Computed values

PBE0-D3(BJ) predicts that gaseous HfCp(NH2)3 has a molecular dipole moment of 0.14 D, an energy of the highest-lying occupied molecular orbital of -6.58 eV, a calculated HOMO-LUMO energy gap of 6.26 eV, a zero-point vibrational energy of 416.9 kJ/mol, a standard absolute molar entropy, 298 K of 448 J/(mol K) and a harmonic IR peak position of the most intense band of 598 cm-1.
PBE0-D3(BJ) predicts that gaseous Rh(acac)(C4H6) (C4H6: butadiene, acac: acetylacetonato) has a molecular dipole moment of 1.06 D, an energy of the highest-lying occupied molecular orbital of -6.00 eV, a calculated HOMO-LUMO energy gap of 4.99 eV, a zero-point vibrational energy of 530.3 kJ/mol, a standard absolute molar entropy, 298 K of 473 J/(mol K) and a harmonic IR peak position of the most intense band of 1640 cm-1.
ωB97X-D3(BJ) gives gaseous Nb(CH3N(CH3)NH)F4 a μ of 6.62 D.
PBE0-D3(BJ) gives gaseous BMe2(SiMe3) a molecular dipole moment of 0.38 D, an energy of the highest-lying occupied molecular orbital of -6.87 eV, a calculated HOMO-LUMO energy gap of 5.89 eV, a zero-point vibrational energy of 491.8 kJ/mol, a standard absolute molar entropy, 298 K of 458 J/(mol K) and a harmonic IR peak position of the most intense band of 871 cm-1.
scalar-relativistic r²SCAN gives a pair of neutral S and V atoms in vacuum (lowest-lying state found, taken as positive with the positive pole at V) an electric dipole moment at an internuclear distance of 1.8 Å of 3.95 D.
PBE0-D3(BJ) gives gaseous Si(NMe2)3(OtBu) a molecular dipole moment of 0.88 D, an energy of the highest-lying occupied molecular orbital of -5.81 eV, a calculated HOMO-LUMO energy gap of 5.56 eV, a zero-point vibrational energy of 987.8 kJ/mol, a standard absolute molar entropy, 298 K of 613 J/(mol K) and a harmonic IR peak position of the most intense band of 1026 cm-1.
scalar-relativistic r²SCAN gives a pair of neutral S and Co atoms in vacuum (lowest-lying state found, taken as positive with the positive pole at Co) an electric dipole moment at an internuclear distance of 0.5 Å of 1.50 D, an electric dipole moment at an internuclear distance of 0.6 Å of 3.16 D, an electric dipole moment at an internuclear distance of 0.7 Å of 5.10 D, an electric dipole moment at an internuclear distance of 0.8 Å of 3.77 D, an electric dipole moment at an internuclear distance of 0.9 Å of 2.88 D and an electric dipole moment at an internuclear distance of 1 Å of 0.01 D.
ωB97M-V without VV10//ωB97X-D3(BJ) predicts that gaseous SnEt3Cl (name: chlorotriethyltin) has a dipole moment μ of 3.28 D.